Crystal & Symmetry & Case & Functional & Remark & Result \\
\hline
rhombohedral Sb2Te3 & R-3m & interstitial N & DD-RSH-CAM & this charge state isn't settled & distance between N and its nearest neighbor Te in the -1 charge state 2.06 Å; distance between N and its nearest neighbor Sb in the -3 charge state 2.08 Å \\
trigonal tellurium & - & interstitial N atom (N_i) & r2SCAN+rVV10 & - & distance between N and its nearest neighbor Te in the +1 charge state 1.98 Å; distance between N and its nearest neighbor Te in the 0 charge state 1.99 Å; distance between N and its nearest neighbor Te in the -1 charge state 1.96 Å \\